Simulation summary

Compound  Symmetry  System  Theory  Work function [eV]
ordered Hf0.5Zr0.5  P-6m2  (11-22) surface  DFT (r2SCAN)  3.43
In5MgS8  F-43m  (310) surface  DFT (r2SCAN)  4.20
AlYGe  Cmcm  (010) surface  DFT (r2SCAN)  4.22
BiSc2O2  I4/mmm  (001) surface  r2SCAN+rVV10  5.36
WTa4  I4/m  (231) surface  DFT (PBEsol)  4.27
Ga9Ag2Er3  Immm  (123) surface  DFT (r2SCAN)  4.20
Ag4LaSi2  Cmmm  (041) surface  DFT (r2SCAN)  3.82
CuZr2Ge4  Cmcm  (170) surface  r2SCAN+rVV10  4.37
Ba2CaGe2N2  P21/m  (30-1) surface  DFT (r2SCAN)  2.58
Ca5GeSi2  I4/mcm  (102) surface  DFT (PBEsol)  3.03
IrRhTb2  Fm-3m  (111) surface  DFT (r2SCAN)  3.25
Zr2Al4C5  R-3m  (0001) surface  DFT (r2SCAN)  4.26
Cu2LaSb2  Cmcm  (021) surface  r2SCAN+rVV10  4.34
Ti5InSb2  I4/mcm  (101) surface  DFT (r2SCAN)  3.97
Hf3RhO  Cmcm  (041) surface  DFT (r2SCAN)  3.70
Th5AsS4  Immm  (105) surface  DFT (r2SCAN)  2.34
HfTa3Si2  Fmm2  (100) surface  DFT (r2SCAN)  4.52
Fe3InSi2  P6/mmm  (11-20) surface  DFT (r2SCAN)  3.95
Zr2Fe3Ge  P63/mmc  (0001) surface  DFT (r2SCAN)  3.64
Th6N5  C2/m  (10-1) surface  DFT (r2SCAN)  2.17
ErZnAl  P63/mmc  (10-12) surface  DFT (r2SCAN)  3.61
L12 Ru3Nb  -  (211) surface  DFT (r2SCAN)  4.33
CoTc8  I4/mmm  (100) surface  DFT (r2SCAN)  4.28
Y5N4  P-3m1  (01-13) surface  DFT (r2SCAN)  2.56